{"formula": "Pt4Ag7", "sg": "Cm", "xc": "r²SCAN, intrinsic part, bands filled at 300 K", "σ_SH (r2SCAN) [ħ/e S/cm]": 817, "unconventional spin Hall conductivity (r²SCAN, spin polarisation along the spin flow) [ħ/e S/cm]": 392}
{"formula": "V2B", "sg": "I4/mcm, No. 140", "xc": "r²SCAN, intrinsic part, bands filled at 300 K", "σ_SH (r2SCAN) [ħ/e S/cm]": -204}